Simulation summary

Ag₂CdGeS₄ [No. 121] by vdW-DF3-opt2 → theoretical bandgap energy 0.33 eV; vs experimental value: Ag2CdGeS4 (orthorhombic, Pna2_1, Pna21): band gap = 2.32 eV
Mg₂S₄Sn [No. 164] by DFT-PBEsol → εs 11.7
As₂Si₂TaV [No. 99], +3.6% biaxial strain in the (110) plane by DFT-PBEsol → atomic volume 15.9 Å³/atom
LiHg2InSe2S2 [P-4], +2% biaxial strain in the (001) plane, other dimensions held by rSCAN → theoretical lowest direct bandgap 0.936 eV
InPd₃Sn₂ [No. 191] by DFT-PBEsol → theoretical bandgap energy 0.00 eV
Cu₉GeHg₂ [No. 123], on the lattice of Cu9Zn2Ge by HISS → theoretical bandgap energy 0.00 eV
Al₈W [No. 139] by DFT-r2SCAN → atomic volume 15.6 Å³/atom
NiTi [P-3], +3.38% shear strain between [0001] and [1-100] by r2SCAN+rVV10 → average DOS within approximately ±0.4 eV of the Fermi level 1.076 states/eV per atom
Ta5Hf3 [P4/mmm] by PET-OMAD-S (machine-learned potential) (remark: without LO-TO splitting) → maximum zone-center phonon frequency (no LO-TO splitting) 142 cm⁻¹
H₇SrTa [No. 11], at 3 GPa by HSEsol → theoretical lowest direct bandgap 2.325 eV
ordered HgW₀.₅Mo₀.₅N₂ [No. 187] by AM05 → atomic volume 12.1 Å³/atom
C8H6N2O2S4 [P-1], at 0.5 GPa by r2SCAN-L → conduction-band effective mass 1.08 m₀
Na2LiCoH6 [Fm-3m] by DFT-HSE06 → theoretical lowest direct bandgap 4.604 eV
AgGaTeS [I212121], on the lattice of AgInTeS by DFT-r2SCAN → nearest-neighbor distance averaged over all atoms 2.559 Å, average nearest-neighbor distance at the 4-coordinate Ga site 2.538 Å
MgO₄Sr [No. 5], +1.5% biaxial strain in the (100) plane, other dimensions held by DFT-r2SCAN → theoretical lowest direct bandgap 3.796 eV
NbO₅Ta [No. 6] by MACE-MPA-0 (machine-learned potential) (remark: doubtful) → atomic volume 14.3 Å³/atom